DFT results

With PBE+D3(BJ), we obtain for the tantalum tungsten molybdenum sulfide Ta$_{2}$WMoS$_{8}$ (Pmm2) a volume per atom of 18.1 Å3/atom.
Calculations on CdZnSn2O6 (R3) with MACE-MPA-0 (machine-learned potential) yield a volume per atom of 12.7 Å3/atom.